Crystal & Symmetry & Case & Functional & Result \\
\hline
Ca2Mn2O2SSe & P1 & neutral Mn vacancy (9-fold site), 32-atom cell & HSE06 & theoretical max. energy gap near EF 1.368 eV; theoretical gap between the highest occupied and lowest unoccupied levels 1.127 eV; total spin moment per cell 3 μB; maximum local spin moment 4.133 μB \\
monoclinic potassium magnesium copper sulfide KMgCuS2 & P2/c & - & PBEsol+U & theoretical max. energy gap near EF 2.667 eV; theoretical gap between the highest occupied and lowest unoccupied levels 2.667 eV \\